DFT results

Mg on Si's site next to S on O's site in alpha-quartz SiO2 in P3221 (charge +1, spin 1/2, about C1 symmetry, nucleus: Mg with 4 O at 1.84 to 2.16 Å, part of the defect, 3.45 Å from the atom with the most spin) was studied in DD-PBE0 on HSE06 geometries (remark: this charge is never the stable one), where its quadrupole coupling eQVzz/h of ²⁵Mg equals 21.2 MHz and its net spin on the atom (in its Voronoi cell) equals -0.001 electrons. The recoil ejection of HfF2 from the surface of fluorinated monoclinic HfO2(-111), with 18.3 F per nm², then modified (O replaced by 2 F: 2.3 per nm²) (one trajectory at 0 K in a 1.31 nm² cell, HfF<sub>2</sub> recoiling as a unit along the outward normal with 10.04 eV, with 5 Hf-F bonds to the surface and Hf 1.52 Å under the highest atom, departing fragment: kicked atoms with clinging ligands, less any broken away) was studied in r2SCAN molecular dynamics (remark: may be off, as the trajectory didn't conserve energy well), where its greatest force pulling the departing fragment back equals 4.94 eV/Å and its rise of the departing fragment at the greatest force equals 1.25 Å. Within detailed balance with unit sticking on r2SCAN+rVV10//rev-vdW-DF2, NO on (131)-oriented C54 TiSi<sub>2</sub> with a mixed Si/Ti terminating layer (crystal axes chosen so that a < b < c) (remark: the same calculation in rev-vdW-DF2 missed its lab check on binding energies) is found to have a log10 of the desorption rate constant in s⁻¹ (200 °C) of -22.8, a log10 of the desorption rate constant in s⁻¹ (300 °C) of -15.8 and a log10 of the desorption rate constant in s⁻¹ (400 °C) of -10.9. A Cl atom (bonded to W, and to 3 Mo of the surface; one of 2 alike) of intact adsorbed WOCl4 on adsorbate-free Mo(110) (θ = 0.89 nm⁻²) was studied in RPBE ΔSCF on r2SCAN+rVV10 geometries (remark: its lab check passed, but had no case like this; partly dissociated, with a bond stretched by over 18%; at best metastable, as a reacted form is lower), where its core-level Cl 2p3/2 binding energy (from the Fermi level, calibrated to one measured line) equals 199.49 eV.